First-principles data

## Be2PbSiAs4(114) (space group I-4, No. 82)
DFT-r2SCAN results
surface energy: 0.77 J/m²

## Mg2Cu3Si (space group P63/mmc, No. 194)
DFT-r2SCAN results
resistivity at 300 K of a square wire 8 nm wide in r2SCAN: 12.3 μΩ cm